{"compound": "Cd3S2Se", "space_group": "Cc", "system": "(010) face, 10.9 Å slab", "method": "HSE06", "ionization energy [eV]": 6.42}